Computed values

Task: estimate the r2SCAN+SOC result for an orthorhombic Ge2SiC(100) slab [Pmn2_1] (7.7 Å thin film).
Answer: work function 4.78 eV